According to r2SCAN+rVV10, K2S(111) with an Ag(111) overlayer has a minimum distance across the interface d_min of 3.18 Å and an interface dipole of 1.65 eV.